DFT results

Within HSE06 + transition-state theory with r2SCAN prefactors, oxygen vacancy in amorphous InGaZnO4 (structure 8, 168 atoms per cell) (remark: a learned potential made the glass; not checked against measurements; corrected for the glass's own relaxation; a lower path may be missing) is found to have a diffusion activation energy of the defect (charge state +2, 100–400 °C) of 1.39 eV and a base-10 logarithm of the diffusivity prefactor D_0 in cm²/s in the +2 charge state, 100–400 °C of -1.4.